1. free-standing (110) slab of tetragonal (P42/nmc) Hf0.5Zr0.5O2 with 6 cation layers, -1.5% equibiaxial strain, adsorbate-free, plane-by-plane Hf/Zr alternation, hkl relative to a 3.6 × 3.6 × 5.2 Å cell: one-shot HSE06 on r2SCAN+rVV10 orbitals and geometries (remark: not checked against measurements; it may have no barrier to the lower form; only metastable) surface energy (mean of both faces, relative to the equally strained crystal) 1.7 J m-2, ΔE vs. unstrained bulk m-phase (P21/c) 597.8 meV per cation
2. isolated slab with 5 metal-atom layers built from bulk ferroelectric Pca21 ZrO2 in the (110) orientation, bulk polarization along c, pristine surfaces: HSE06 on r2SCAN+rVV10 geometries (remark: not checked against measurements) surface energy (mean of both faces) 1.6 J m-2, ΔE vs. bulk monoclinic (P21/c) 818.1 meV per cation, E(parent bulk) − E(monoclinic P21/c bulk) 62.7 meV per cation, magnitude of the vacuum-level offset between the two faces 0.13 eV
3. free-standing HfO2 slab (parent phase: monoclinic P21/c, orientation: (-101), cation layers: 8), after adsorption of 2 H2O per 35 Å² on each of the two surfaces: PBEsol on r2SCAN+rVV10 geometries (remark: the same calculation in r2SCAN+rVV10 missed its lab check) surface energy (mean of both faces, relative to the crystal and free H2O at 0 K) 0.1 J m-2, ΔE_ads per H2O vs. the bare slab (exothermic if negative) -1.541 eV